Task: estimate the HSE result for orthorhombic MgPd6Ag5 (Cmmm) (remark: doubtful: it includes the strain energy of another functional's geometry).
Answer: formation energy from the elements -0.26 eV atom⁻¹

Task: estimate the optB88-vdW result for the Se_{Te} defect (4-fold site) in monoclinic Tl2Te3 (C2/m) (sublattice concentration 1/18) (remark: doubtful: it includes the strain energy of another functional's geometry).
Answer: substitutional energy 0.14 eV

Task: estimate the r²SCAN result for Cs2MnF5 (P4/mmm) (remark: not the ground state).
Answer: highest spin moment of any atom 3.440 μB

Task: estimate the HSE result for monoclinic PbCdSn2Te4 (C2/m).
Answer: calculated energy band gap 0.28 eV

Q: What does HSE give for tetragonal Ba3SrIn4P4 (I4mm)?
A: The calculated energy band gap is 0.00 eV.

Task: estimate the r²SCAN+rVV10 result for the Fe_{Ni} defect in monoclinic Ru2NiCuAl4 (Cm) (sublattice concentration 1/4) (remark: doubtful: it includes the strain energy of another functional's geometry).
Answer: substitutional energy 1.06 eV

Task: estimate the GGA-PBEsol result for the Te_{As} defect in trigonal Ga6N2P3As (P3m1) (sublattice concentration 1/4) (remark: doubtful: the moment doesn't fit the electron count, so bands are partly filled on this k-mesh).
Answer: total spin magnetic moment of the cell 0.550 μB and highest spin moment of any atom 0.034 μB

Task: estimate the r²SCAN+SOC result for In substituting for Ga in Ca5Ga2Al (Fmmm) (1 in 8).
Answer: mean density of states in a window of roughly ±0.4 eV centred on EF 0.748 states/eV per atom

Task: estimate the HISS result for a slab cut parallel to the (100) plane of BaAl2S4 (~8 Å thick, indexed on the ordered crystal's axes, outermost S replaced by O).
Answer: electron affinity χ 1.99 eV

Q: What does r²SCAN give for Nb3Mo4 (R-3)?
A: The a-axis lattice constant is 12.00 Å and the c lattice constant is 5.563 Å.

Q: What does MGGAC give for a (11-20)-oriented surface of rhombohedral SrSn2As2 (R-3m) (thickness t = 8.4 Å)?
A: The calculated energy band gap is 0.69 eV.

Q: What does GGA-PBEsol give for a (0 1 0)-oriented surface of monoclinic Sc4BBr3Cl2 (C2/m) (thickness t = 5.4 Å)?
A: The mean density of states in a window of roughly ±0.2 eV centred on EF is 0.714 states/eV per atom.

Q: What does r²SCAN+rVV10 give for orthorhombic V5PtC2 (Immm)?
A: The mean density of states in a window of roughly ±0.4 eV centred on EF is 0.828 states/eV per atom.

Q: What does GGA-PBEsol give for a (0 0 1)-oriented surface of orthorhombic ScZr2Bi (Cmcm) (thickness t = 6.4 Å)?
A: The E_vac − EF is 3.60 eV.

Q: What does LDA give for the Sn_{Sb} defect in orthorhombic InGa3P3Sb (Pmm2) (sublattice concentration 1/4) (remark: doubtful: it includes the strain energy of another functional's geometry)?
A: The substitutional energy is 0.27 eV.

Q: What does GGA-PBEsol give for cubic BaIrGe (P2_13)?
A: The formation energy from the elements is -0.55 eV atom⁻¹.

Q: What does vdW-DF3-opt1 give for Ti3S4Te2 (C2/m)?
A: The average volume per atom is 22.2 Å3/atom.

Task: estimate the r²SCAN result for a (11-20)-oriented surface of hexagonal Cr4AlGeC2 (P-6m2) (thickness t = 7.1 Å) (remark: doubtful).
Answer: E_vac − EF 4.09 eV

Task: estimate the r²SCAN result for a (0 0 1)-oriented surface of monoclinic NiCu (C2/m) (thickness t = 8.5 Å) (remark: doubtful).
Answer: spin polarization ratio near the Fermi energy -62.51 %

Q: What does GGA-PBEsol give for the Sc_{Nb} defect (7-fold site) in tetragonal Nb5Te4 (I4/m) (sublattice concentration 1/15)?
A: The substitutional energy is -1.46 eV.

Q: What does LDA give for monoclinic Ni3AgCu2Al8 (Pm) (remark: doubtful: it includes the strain energy of another functional's geometry)?
A: The formation energy from the elements is -0.22 eV atom⁻¹.

Task: estimate the r²SCAN result for the neutral V_{Ir} defect in tetragonal Ba2IrO4 (I4/mmm) (35-atom cell, chemical potentials of the pure elements).
Answer: energy of formation 1.37 eV

Task: estimate the r²SCAN result for the Lu_{Y} defect in tetragonal Mg2Y (I4_1/amd) (sublattice concentration 1/8).
Answer: mean density of states in a window of roughly ±0.4 eV centred on EF 0.829 states/eV per atom

Task: estimate the PBEsol+D3(BJ) result for the neutral Al_{In} defect in orthorhombic In2Al2P3As (Fmm2) (32-atom cell, chemical potentials of the pure elements) (remark: doubtful: it includes the strain energy of another functional's geometry).
Answer: energy of formation -0.49 eV

Task: estimate the GGA-PBEsol result for the Au_{Ni} defect (next to 11 Ni and 1 Ta) in tetragonal TaNi8 (I4/mmm) (sublattice concentration 1/24).
Answer: substitutional energy 0.41 eV

Task: estimate the HISS result for a (0 0 1)-oriented surface of orthorhombic Pt3Sn2 (Pnma) (thickness t = 8.8 Å) (remark: doubtful: it includes the strain energy of another functional's geometry).
Answer: surface energy per unit area 0.98 J m⁻²

Q: What does r²SCAN give for a (1 1 0)-oriented surface of tetragonal HgSb2 (I4_1/amd) (thickness t = 10.3 Å)?
A: The E_vac − EF is 4.52 eV.

Task: estimate the HSE result for the Mn_{Cu} defect in monoclinic YCuW2O8 (P2/c) (sublattice concentration 1/4) (remark: doubtful: it includes the strain energy of another functional's geometry).
Answer: substitutional energy -1.31 eV

Task: estimate the PET-OMat-S+D3(BJ) (machine-learned potential) result for the (11-20) surface of O3-NaCoO2 (R-3m) (8.7 Å film).
Answer: surface energy per unit area 1.55 J m⁻²

Q: What does GGA-PBEsol give for tetragonal BaSrIn2Al2Te8 (P422)?
A: The electron effective mass m* is 0.21 m0.

Q: What does GGA-PBEsol give for a (1 1 0)-oriented surface of tetragonal Zr2AgIn (P4/mmm) (thickness t = 4.4 Å)?
A: The mean density of states in a window of roughly ±0.2 eV centred on EF is 1.565 states/eV per atom.

Task: estimate the r²SCAN+D3(BJ) result for trigonal ZrMoWO8 (P3m1) (remark: doubtful: it relaxed to a cell whose proportions differ from the given one's by over 8%).
Answer: average volume per atom 15.8 Å3/atom